Compound & Space group & Case & Method & Remark & Shortest distance from Si to its first shell of neighbours [Å] & Longest distance from Si to its first shell of neighbours [Å] \\
\hline
PtPd₂NiSi₄ & Pm, no. 6 & - & GGA-PBE & - & 2.359 & 2.894 \\
CoPtPd₂Si₄ & Pm, no. 6 & - & GGA-PBEsol & - & 2.301 & 2.640 \\
Ge₂SiN₄ & Cc, no. 9 & - & GGA-PBE & - & 1.754 & 1.786 \\
GeSi₂ & C2/m, no. 12 & - & GGA-PBEsol & - & 2.350 & 2.409 \\
Si₄C₃Ge & Pm, no. 6 & - & GGA-PBEsol & - & 1.855 & 2.282 \\
ThTc₂Si₂ & I4/mmm, no. 139 & biaxially strained by -1.6% in the (001) plane & r²SCAN & doubtful: the k-mesh, or the interpolation on it, may be too coarse & 2.422 & 2.586 \\
SiGe₅P₈ & Pm, no. 6 & - & r²SCAN & - & 2.206 & 2.291 \\
high-temperature clinoenstatite (magnesium metasilicate) & - & - & GGA-PBE & - & 1.615 & 1.691 \\
SiGeO₄ & P2₁, no. 4 & - & GGA-PBE & - & 1.615 & 1.639 \\
SnGeSi & Cm, no. 8 & - & GGA-PBE & - & 2.363 & 2.627 \\
CoNi₄Si₁₀ & C2/m, no. 12 & - & GGA-PBE & - & 2.315 & 2.713 \\
Pt8Ge3Si5 & Pm & - & GGA-PBE & - & 2.410 & 2.959 \\
IrCoGeSi & P2₁, no. 4 & - & GGA-PBE & - & 2.406 & 3.084 \\
PdNi₃Si₄ & Pm, no. 6 & - & GGA-PBE & - & 2.258 & 2.767 \\
HfV2TiSi8 & Cm & - & r²SCAN & - & 2.360 & 3.214 \\
ScInSi2O7 & C2 & - & GGA-PBEsol & - & 1.621 & 1.647 \\
SiBr₃ (hexabromodisilane) & C2/m, no. 12 & - & r2SCAN+D3(BJ) & - & 2.202 & 2.326 \\
Ta₇WC₆Si₂ & Cm, no. 8 & - & GGA-PBE & - & 2.127 & 2.605 \\
Si₃C₂ & Cm, no. 8 & - & GGA-PBE & - & 1.848 & 2.392 \\
SnSiGe8C2 & Cm & - & GGA-PBEsol & - & 1.890 & 1.890 \\
SnGe₂Si₃N₈ & Pm, no. 6 & - & GGA-PBEsol & - & 1.748 & 1.816 \\
Si₅Ge₇ & Cm, no. 8 & - & GGA-PBEsol & - & 2.377 & 2.417 \\
CoNi₃GeSi₃ & Pm, no. 6 & - & LDA & - & 2.233 & 2.714 \\
SnGeSiN₄ & Pm, no. 6 & - & GGA-PBE & - & 1.719 & 1.836 \\
HfCoNi₂Si₄ & Pm, no. 6 & - & GGA-PBEsol & - & 2.193 & 2.856 \\
Ti₈Si₇Ge & P2/m, no. 10 & - & GGA-PBE & - & 2.615 & 2.918 \\
GeSiP₂ & Cm, no. 8 & - & GGA-PBEsol & - & 2.313 & 2.434 \\
ZrTi₆PtSi₈ & Pm, no. 6 & - & r²SCAN & - & 2.402 & 3.209 \\
Hf₂Ni₂GeSi₃ & Pm, no. 6 & - & GGA-PBE & - & 2.305 & 2.367 \\
TiPtPd2Si4 & Pm & - & GGA-PBE & - & 2.474 & 2.729 \\
TiNbGeSi₃ & C2, no. 5 & - & GGA-PBEsol & - & 2.539 & 3.278 \\
HfTi₃Si₄ & Pm, no. 6 & - & GGA-PBE & - & 2.412 & 2.858 \\